Cu2B2SeS3 (#5) was studied in r2SCAN with spin–orbit coupling, where its undoped electrical conductivity over relaxation time along the best-conducting direction at 900 K equals 0.00011 ×10¹⁸ per Ω m s, its undoped electrical conductivity normalised by relaxation time τ (second principal axis, 900 K) equals 9.3e-05 ×10¹⁸ per Ω m s and its relaxation-time-normalized conductivity at 900 K (undoped, third-highest principal value) equals 7e-05 ×10¹⁸ per Ω m s. Within r2SCAN+U, orthorhombic yttrium orthochromite is found to have an Y RMS displacement per axis at 298 K of 0.063 Å, a Cr RMS displacement per axis at 298 K of 0.053 Å and an O RMS displacement per axis at 298 K of 0.071 Å. Within r2SCAN meta-GGA, LiInRh4O8 (F-43m) is found to have an energy above the ground-state hull of 5 meV per atom, a cohesive energy of 4.67 eV per atom and a mass density of 6.79 g/cm^3. Within r2SCAN meta-GGA, Ga2AlCrSe6 (#15) is found to have a Ga-projected ⟨ωph⟩ of 171 cm-1, an Al-projected ⟨ωph⟩ of 248 cm-1, a Cr-projected ⟨ωph⟩ of 216 cm-1 and a Se-projected ⟨ωph⟩ of 150 cm-1. Within r2SCAN meta-GGA, CoPdP (#129) (remark: without LO-TO splitting) is found to have a highest optical phonon frequency at Γ of 449 cm-1. Ni2TiIn (Fm-3m) was studied in r2SCAN meta-GGA, where its Ni RMS displacement per axis at 298 K equals 0.112 Å, its Ti RMS displacement per axis at 298 K equals 0.078 Å and its In RMS displacement per axis at 298 K equals 0.091 Å. Within HSE06 with spin–orbit coupling, electrons as charge carriers in ZrSnF6 (#225) is found to have a S at carrier concentration 1e+18 cm⁻³ and T = 300 K of -626 μV/K, a S at carrier concentration 1e+19 cm⁻³ and T = 300 K of -428 μV/K, a S at carrier concentration 1e+20 cm⁻³ and T = 300 K of -237 μV/K and a S at carrier concentration 1e+21 cm⁻³ and T = 300 K of -86 μV/K. MnAu4 (#87) was studied in DFT (PBEsol), where its electron-phonon coupling strength in the minority spin channel equals 0.19 and its minority-spin transport electron-phonon coupling constant equals 0.20. Within r2SCAN meta-GGA, Bi3Ga5O12 (#230) is found to have a band center of the strongest IR absorption of 332 cm-1, a band strength A of the most intense IR absorption of 3168 km/mol, a total intensity of the IR-active modes of 17303 km/mol and a highest LO frequency of the IR-active modes of 671 cm-1. HgSnS (Cmcm) was studied in r2SCAN+rVV10 (remark: has imaginary modes), where its maximum imaginary frequency in the phonon spectrum (given as negative) equals -98 cm-1 and its phonon cut-off frequency ν_max equals 291 cm-1. Within r2SCAN+rVV10, Cs2ZnCl4 (Pnma) is found to have a Cs RMS displacement per axis at 298 K of 0.182 Å, a Zn RMS displacement per axis at 298 K of 0.149 Å and a Cl RMS displacement per axis at 298 K of 0.193 Å. Within r2SCAN+U, NiRhTaO6 (P42nm) (remark: without LO-TO splitting) is found to have a highest optical phonon frequency at Γ of 819 cm-1. orthorhombic palladium diselenide (#61) (temp. 600 K) was studied in r2SCAN+rVV10, where its phonon frequency at which cumulative κ_lat reaches 50% of the total equals 48 cm-1 and its phonon frequency at which cumulative κ_lat reaches 90% of the total equals 160 cm-1. Within r2SCAN+U, MgMnAsO6 (#163) is found to have an rms displacement of Mg along c at 298 K of 0.077 Å, a r.m.s. amplitude of thermal vibration of Mg transverse to the c-axis at T = 298 K of 0.080 Å, an rms displacement of Mn along c at 298 K of 0.070 Å, a r.m.s. amplitude of thermal vibration of Mn transverse to the c-axis at T = 298 K of 0.057 Å, an rms displacement of As along c at 298 K of 0.066 Å and a r.m.s. amplitude of thermal vibration of As transverse to the c-axis at T = 298 K of 0.064 Å. Holes in ZnS2 (Pa-3) was studied in HSE06 with spin–orbit coupling, where its peak thermoelectric power factor per relaxation time at 300 K equals 16 ×10¹⁰ W/(m K² s), its peak thermoelectric power factor per relaxation time at 600 K equals 41 ×10¹⁰ W/(m K² s) and its peak thermoelectric power factor per relaxation time at 900 K equals 70 ×10¹⁰ W/(m K² s). Within HSE06 with spin–orbit coupling, hole transport in calcium boride (#221) is found to have a S at carrier concentration 1e+18 cm⁻³ and T = 900 K of 25 μV/K, a S at carrier concentration 1e+19 cm⁻³ and T = 900 K of 186 μV/K, a S at carrier concentration 1e+20 cm⁻³ and T = 900 K of 241 μV/K and a S at carrier concentration 1e+21 cm⁻³ and T = 900 K of 98 μV/K.